{"compound": "dissociation step *CoH(PF3)4 → *CoH(PF3)3 + *PF3 on the (110) facet of CoSi2 terminated by both Co and Si", "method": "rev-vdW-DF2", "remark": "this method missed its lab check", "activation barrier from the adsorbed reactant [eV]": 1.46, "energy of the transition state relative to the gas-phase reactant [eV]": 0.91}
{"compound": "the reaction C2H5* → CH3* + CH2* on Al/Cu-terminated η2-CuAl(001) (axes b < c < a)", "method": "optB88-vdW//rev-vdW-DF2", "remark": "the same calculation in rev-vdW-DF2 missed its lab check", "activation barrier from the adsorbed reactant [eV]": 2.36}
{"compound": "the reaction Hf(NH3)I2* → Hf(NH2)(HI)I* on Hf/N-terminated HfN(100)", "method": "RPBE//rev-vdW-DF2", "remark": "only an estimate, as no saddle converged", "activation barrier from the adsorbed reactant [eV]": 1.51}
{"compound": "the reaction Rh(acac)(cod)* → Rh(acac)* + cod* on Rh(211) precovered with 5.6 Al per nm²", "system": "1.78 nm² cell, acac: acetylacetonate, cod: 1,5-cyclooctadiene", "method": "RPBE//rev-vdW-DF2", "remark": "it may split as it lands", "activation barrier from the adsorbed reactant [eV]": 0.75}
{"compound": "surface reaction SiH3CH3* → CH3* + SiH3* over Si-terminated C54-phase TiSi2(111) pre-covered by 8.8 Br atoms per square nanometre", "system": "surface cell area 1.36 nm²", "method": "optB88-vdW//rev-vdW-DF2", "remark": "the same calculation in rev-vdW-DF2 missed its lab check on clean surfaces' barriers; the surface itself rearranges; an adsorbed state may be short-lived; the layer has a lower arrangement that the search missed; the search may have missed a lower arrangement of the layer; may include a further rebuilding of the surface; the layer is metastable; only an estimate, as no saddle converged", "activation barrier from the adsorbed reactant [eV]": 2.39}
{"compound": "reaction Ir(EtCp)(chd)* → Ir(cyclo[C(CHCH3)CHCHCHCH])(chd)* + H* on Ir(211) precovered with 7.7 O per nm²", "system": "1.82 nm² cell, chd: 1,3-cyclohexadiene", "method": "r2SCAN+rVV10//rev-vdW-DF2", "remark": "the same calculation in rev-vdW-DF2 missed its lab check on clean surfaces' barriers; an adsorbate's ring lies on the surface, and has nearly left its metal; DFT didn't follow the whole path", "activation barrier from the adsorbed reactant [eV]": 1.05}
{"compound": "SiH3Cl(a) → SiH3(a) + Cl(a) on Si-terminated TaSi2(10-12) predosed to a coverage of 7.9 Br atoms/nm²", "system": "surface cell area 1.53 nm²", "method": "r2SCAN+rVV10//rev-vdW-DF2", "remark": "the same calculation in rev-vdW-DF2 missed its lab check on clean surfaces' barriers; the surface itself rearranges; an adsorbed state may be short-lived; the layer has a lower arrangement that the search missed; the layer rearranges into a higher form than its reference, and a lower one may exist; may include a further rebuilding of the surface", "activation barrier from the adsorbed reactant [eV]": 2.03}
{"compound": "reaction Ni(tmeda)(CH3)Cl* → Ni(tmeda)Cl* + CH3* on Al-terminated NiAl(100)", "system": "tmeda: tetramethylethylenediamine", "method": "RPBE//rev-vdW-DF2", "remark": "a bond is so stretched that an adsorbate may be little more than its pieces; the saddle has no imaginary mode on a rigid slab", "activation barrier from the adsorbed reactant [eV]": 0.31}
{"compound": "elementary step Ru(CH3CH(CH2)CH3)F4* → Ru(CH3C(CH2)CH3)F4* + H* on the mixed Al/Ru termination of RuAl(110)", "method": "optB88-vdW//rev-vdW-DF2", "remark": "the same calculation in rev-vdW-DF2 missed its lab check", "activation barrier from the adsorbed reactant [eV]": 0.77}
{"compound": "reaction Ru(C6H6)(chd)* → Ru(chd)* + C6H6* on Ru(10-15) precovered with 5.9 O per nm²", "system": "1.69 nm² cell, chd: 1,3-cyclohexadiene", "method": "optB88-vdW//rev-vdW-DF2", "remark": "the same calculation in rev-vdW-DF2 missed its lab check on clean surfaces' barriers; the layer rearranges into a higher form than its reference, and a lower one may exist; an adsorbate's ring lies on the surface, and has nearly left its metal; the search may have missed a lower arrangement of the layer", "activation barrier from the adsorbed reactant [eV]": 0.23}
{"compound": "surface reaction NH(a) → H(a) + N(a) on Si-terminated HfSi(210), indexed with b < c < a", "method": "RPBE//rev-vdW-DF2", "activation barrier from the adsorbed reactant [eV]": 1.68}
{"compound": "reaction AlCl3* → AlCl2* + Cl* on Al/Sc-terminated Al3Sc(111) precovered with 2.5 (MeCp) per nm²", "system": "surface cell area 2.03 nm²", "method": "r2SCAN+rVV10//rev-vdW-DF2", "remark": "the same calculation in rev-vdW-DF2 missed its lab check on clean surfaces' barriers; the surface itself rearranges; the layer rearranges into a higher form than its reference, and a lower one may exist; an adsorbed state may be short-lived; it may split as it lands; the saddle has no imaginary mode on a rigid slab; may include a further rebuilding of the surface", "activation barrier from the adsorbed reactant [eV]": 0.04}
{"compound": "cleavage of hydrogen from surface-bound COH, with CO and H both staying adsorbed, on Ni2Al3(10-11) terminated by aluminum", "method": "optB88-vdW//rev-vdW-DF2", "remark": "the same calculation in rev-vdW-DF2 missed its lab check", "activation barrier from the adsorbed reactant [eV]": 1.31}
{"compound": "MoOCl4* → MoOCl3* + Cl* on Si-terminated tetragonal MoSi2(112) with 16.9 preadsorbed Si atoms/nm²", "system": "surface cell area 1.24 nm²", "method": "optB88-vdW//rev-vdW-DF2", "remark": "the same calculation in rev-vdW-DF2 missed its lab check on clean surfaces' barriers; the surface itself rearranges; the layer rearranges into a lower form than its reference; the layer has a lower arrangement that the search missed; the barrier may be too high, as the path starts above the reactants' lowest state; the saddle has no imaginary mode on a rigid slab; counts from the reactant's rearranged layer; the saddle is mainly another motion than the bond's breaking", "activation barrier from the adsorbed reactant [eV]": 0.27}
{"compound": "the reaction Mo(N(CH3)2)4* → Mo(CH3NCH2)(N(CH3)2)3* + H* on Mo(321) precovered with 6.6 CO per nm²", "system": "1.67 nm² cell", "method": "RPBE//rev-vdW-DF2", "remark": "the layer rearranges into a higher form than its reference, and a lower one may exist; the reactant is unbound in this method, so this means little", "activation barrier from the adsorbed reactant [eV]": 0.71}
{"compound": "CH3OH* → CH2OH* + H*, Al/Cu-terminated θ-CuAl2(101)", "method": "r2SCAN+rVV10//rev-vdW-DF2", "remark": "the same calculation in rev-vdW-DF2 missed its lab check", "activation barrier from the adsorbed reactant [eV]": 1.63, "energy of the transition state relative to the gas-phase reactant [eV]": 0.79}